Computed values

rhombohedral Mg8Sc15CrO32 (R-3m) by PBE0 (remark: the magnetic order is undecided) -> total magnetic moment per atom 0.05 μB per atom